{"formula": "AlN (aluminium nitride)", "case": "Sb replacing N (Sb_N), charge +3, spin 3/2, about C3v symmetry, nucleus: N with 4 Al at 1.82 to 1.91 Å, 3.42 Å from the atom with the most spin, mean of 3 alike", "xc": "r2SCAN on HSE06 geometries", "remark": "the ground state is unsure; in a test radical the isotropic part was over 25% off the all-electron value", "isotropic ¹⁴N hyperfine coupling a [MHz]": 2.45, "axial ¹⁴N hyperfine coupling b (A∥ = a + 2b) [MHz]": 1.05}